{"formula": "amorphous Al2O3 with 7.2 OH per nm²", "case": "tricarbonyl(cycloheptatriene)molybdenum adsorbed on a full inhibitor layer of bis(dimethylamino)dimethylsilane (bound by SiMe2(NMe2)2 + H* → SiC4H12N* + C2H7N; 1.8 per nm²), 1.11 nm² cell", "xc": "transition-state theory on optB88-vdW//r2SCAN+rVV10", "remark": "not checked against measurements; one patch of a glass that a learned potential made; the slab has a lower form; with estimated vibrations", "Arrhenius parameter Ea of molecular desorption at 250 °C [eV]": 0.75, "lg(k_des/s⁻¹), molecular desorption, T = 150 °C": 9.0, "lg(k_des/s⁻¹), molecular desorption, T = 250 °C": 10.8, "lg(k_des/s⁻¹), molecular desorption, T = 350 °C": 11.9}
{"formula": "bare Ru(0001)", "case": "tetrakis(dimethylamido)hafnium adsorbed on a full inhibitor layer of N,N-dimethylaniline (bound by PhNMe2 → C8H10N* + ½ H2; 1.9 per nm²), 1.57 nm² cell", "xc": "transition-state theory on rev-vdW-DF2//r2SCAN+rVV10", "remark": "not checked against measurements; with estimated vibrations", "Arrhenius parameter Ea of molecular desorption at 250 °C [eV]": 0.65, "lg(k_des/s⁻¹), molecular desorption, T = 150 °C": 11.3, "lg(k_des/s⁻¹), molecular desorption, T = 250 °C": 12.8}
{"formula": "bare TiN(100)", "case": "HfCl4 adsorbed on a full inhibitor layer of aniline (bound by aniline → C6H6N* + ½ H2; 4.5 per nm²), less one molecule per cell,, 1.78 nm² cell", "xc": "transition-state theory on r2SCAN+rVV10", "remark": "not checked against measurements; with estimated vibrations", "Arrhenius parameter Ea of molecular desorption at 250 °C [eV]": 0.63, "log10 A (s⁻¹), molecular desorption, 250 °C": 16.9, "lg(k_des/s⁻¹), molecular desorption, T = 150 °C": 9.4, "lg(k_des/s⁻¹), molecular desorption, T = 250 °C": 10.9, "lg(k_des/s⁻¹), molecular desorption, T = 350 °C": 11.8}
{"formula": "amorphous Si3N4 with 4.3×10¹⁴ cm⁻² NH2 and 4.3×10¹⁴ cm⁻² NH", "case": "(cyclopentadienyl)tris(dimethylamido)hafnium adsorbed on a full inhibitor layer of acetic acid (bound by AcOH + NH2* → C2H3O2* + NH3; 4.3 per nm²), less one molecule per cell,, cell footprint 1.16 nm²", "xc": "transition-state theory on ωB97M-V//r2SCAN+rVV10", "remark": "not checked against measurements; one patch of a glass that a learned potential made; the slab has a lower form; with estimated vibrations", "Arrhenius parameter Ea of molecular desorption at 250 °C [eV]": 0.99, "lg(k_des/s⁻¹), molecular desorption, T = 150 °C": 7.2, "lg(k_des/s⁻¹), molecular desorption, T = 250 °C": 9.5, "lg(k_des/s⁻¹), molecular desorption, T = 350 °C": 11.0}
{"formula": "bare Mo(110)", "case": "Mo(CO)6 adsorbed on a full inhibitor layer of butanoic acid (bound by nPrCOOH → C4H7O* + O* + ½ H2; 3.9 per nm²), less one molecule per cell,, 1.54 nm² cell", "xc": "transition-state theory on r2SCAN+rVV10", "remark": "not checked against measurements; it binds more strongly between the inhibitors; rates may be too high at low temperature; with estimated vibrations", "Arrhenius parameter Ea of molecular desorption at 250 °C [eV]": 1.03, "log10 A (s⁻¹), molecular desorption, 250 °C": 20.5, "lg(k_des/s⁻¹), molecular desorption, T = 150 °C": 8.3, "lg(k_des/s⁻¹), molecular desorption, T = 250 °C": 10.7, "lg(k_des/s⁻¹), molecular desorption, T = 350 °C": 12.2}
{"formula": "amorphous SiO2 with 4.1×10¹⁴ OH/cm²", "case": "hexafluoroacetylacetone (enol) adsorbed, cell footprint 1.45 nm²", "xc": "transition-state theory on HSE06-D3(BJ)//r2SCAN+rVV10", "remark": "not checked against measurements; one patch of a glass that a learned potential made; the slab has a lower form", "Arrhenius parameter Ea of molecular desorption at 250 °C [eV]": 0.72, "lg(k_des/s⁻¹), molecular desorption, T = 150 °C": 9.7, "lg(k_des/s⁻¹), molecular desorption, T = 250 °C": 11.3, "lg(k_des/s⁻¹), molecular desorption, T = 350 °C": 12.4}
{"formula": "pristine W(110)", "case": "bis(ethylcyclopentadienyl)ruthenium adsorbed on a full inhibitor layer of trimethoxy(propyl)silane (bound by Si(nPr)(OMe)3 → SiC5H13O2* + CH2O* + ½ H2; 2.0 per nm²), cell footprint 1.48 nm²", "xc": "transition-state theory on optB88-vdW//r2SCAN+rVV10", "remark": "not checked against measurements; with estimated vibrations", "Arrhenius parameter Ea of molecular desorption at 250 °C [eV]": 1.18, "lg(k_des/s⁻¹), molecular desorption, T = 150 °C": 4.1, "lg(k_des/s⁻¹), molecular desorption, T = 250 °C": 6.8, "lg(k_des/s⁻¹), molecular desorption, T = 350 °C": 8.7}
{"formula": "amorphous HfO2 with 6.7 OH per nm²", "case": "butylamine adsorbed, 1.19 nm² cell", "xc": "transition-state theory on optB88-vdW//r2SCAN+rVV10", "remark": "not checked against measurements; one patch of a glass that a learned potential made", "Arrhenius parameter Ea of molecular desorption at 250 °C [eV]": 1.39, "lg(k_des/s⁻¹), molecular desorption, T = 150 °C": 1.7, "lg(k_des/s⁻¹), molecular desorption, T = 250 °C": 4.8, "lg(k_des/s⁻¹), molecular desorption, T = 350 °C": 7.0, "lg(k_des/s⁻¹), molecular desorption, T = 450 °C": 8.5}
{"formula": "amorphous Ta2O5 with 4.7 OH per nm²", "case": "H2O adsorbed on a full inhibitor layer of butylphosphonic acid (bound by BuPO3H2 + OH* → PC4H10O3* + H2O; 4.7 per nm²), 1.27 nm² cell", "xc": "transition-state theory on HSE06-D3(BJ)//r2SCAN+rVV10", "remark": "r2SCAN+rVV10 missed its lab check on layers' densities and losses; one patch of a glass that a learned potential made; the reference surface relaxed to a lower form; the slab has a lower form", "Arrhenius parameter Ea of molecular desorption at 250 °C [eV]": 0.45, "lg(k_des/s⁻¹), molecular desorption, T = 150 °C": 10.5, "lg(k_des/s⁻¹), molecular desorption, T = 250 °C": 11.6, "lg(k_des/s⁻¹), molecular desorption, T = 350 °C": 12.3, "lg(k_des/s⁻¹), molecular desorption, T = 450 °C": 12.7}
{"formula": "amorphous TiO2 with 4.1 OH per nm²", "case": "HfCl4 adsorbed on a full inhibitor layer of (dimethylamino)trimethylsilane (bound by SiMe3(NMe2) + H* → SiC3H9* + C2H7N; 3.4 per nm²), less one molecule per cell,, 1.46 nm² cell", "xc": "transition-state theory on ωB97M-V//r2SCAN+rVV10", "remark": "not checked against measurements; one patch of a glass that a learned potential made; with estimated vibrations", "Arrhenius parameter Ea of molecular desorption at 250 °C [eV]": 1.97, "lg(k_des/s⁻¹), molecular desorption, T = 150 °C": -5.0, "lg(k_des/s⁻¹), molecular desorption, T = 250 °C": -0.5, "lg(k_des/s⁻¹), molecular desorption, T = 350 °C": 2.5}
{"formula": "pristine Cu(111)", "case": "tetrakis(dimethylamido)hafnium adsorbed on a full inhibitor layer of CF3COOH (bound by CF3COOH → C2O2F3* + ½ H2; 6.1 per nm²), less one molecule per cell,, cell footprint 1.48 nm²", "xc": "transition-state theory on r2SCAN+rVV10", "remark": "not checked against measurements; with estimated vibrations", "Arrhenius parameter Ea of molecular desorption at 250 °C [eV]": 1.08, "log10 A (s⁻¹), molecular desorption, 250 °C": 22.3, "lg(k_des/s⁻¹), molecular desorption, T = 150 °C": 9.4, "lg(k_des/s⁻¹), molecular desorption, T = 250 °C": 11.9}
{"formula": "clean Si(100)-p(2×2) with buckled dimers", "case": "(tert-butyl)phosphine adsorbed, cell footprint 1.18 nm²", "xc": "transition-state theory on optB88-vdW//r2SCAN+rVV10", "remark": "not checked against measurements", "Arrhenius parameter Ea of molecular desorption at 250 °C [eV]": 1.56, "lg(k_des/s⁻¹), molecular desorption, T = 150 °C": -1.4, "lg(k_des/s⁻¹), molecular desorption, T = 250 °C": 2.2, "lg(k_des/s⁻¹), molecular desorption, T = 350 °C": 4.6, "lg(k_des/s⁻¹), molecular desorption, T = 450 °C": 6.3}